{"formula": "N-decorated O vacancy near the interface of amorphous HfO2 on amorphous In2O3", "case": "in the amorphous In2O3, 2.4 Å away from interface 1", "xc": "HSE06 hybrid DFT", "remark": "one site in one model; a lower structure may be missing; includes a wider rearrangement of the stack; not checked against measurements", "ΔE_pass relative to N2 molecules, E_F at mid-gap of a-In2O3 (negative = exothermic) [eV]": 0.56, "passivation reaction energy at the midgap Fermi level of amorphous In2O3, NH3 consumed and 3/2 H2 formed (negative if exothermic) [eV]": 1.67}
{"formula": "N-decorated O vacancy near the interface of amorphous HfO2 on amorphous SiO2", "case": "in the amorphous HfO2, 2.0 Å away from interface 1", "xc": "r2SCAN meta-GGA", "remark": "one site in one model; the defect moves or rebonds away from this site; a lower structure may be missing; not checked against measurements", "ΔE_pass relative to N2 molecules, E_F at mid-gap of a-HfO2 (negative = exothermic) [eV]": -1.09, "passivation reaction energy at the midgap Fermi level of amorphous HfO2, NH3 consumed and 3/2 H2 formed (negative if exothermic) [eV]": -0.10}